HSE06@PBE gives Na2YSe2F [Cmmm] a calculated minimum direct energy gap of 2.457 eV.